PBEsol run on elemental ruthenium (Ru) (P6_3/mmc), randomly placed Ag atoms on Ru sites, 6.2 for every 100 atomic sites of the perfect crystal finished: shortest distance from Ag to the nearest Ag = 2.66 Å, shortest distance from Ag to the nearest Ru = 2.64 Å, shortest distance from Ru to the nearest Ru = 2.52 Å